| crystal | case | theory | remark | ²⁹Si Fermi contact term [MHz] | anisotropic ²⁹Si hyperfine constant b (A∥ = a + 2b) [MHz] |
|---|---|---|---|---|---|
| elemental silicon | O–vacancy complex (O_i–v_Si), charge +1, spin 1/2, about C2v symmetry, nucleus: Si with 4 Si at 2.35 to 2.37 Å, 3.63 Å from the atom with the most spin, mean of 4 alike | HSE06 | the isotropic part lacks core polarization | -18.1 | -1.65 |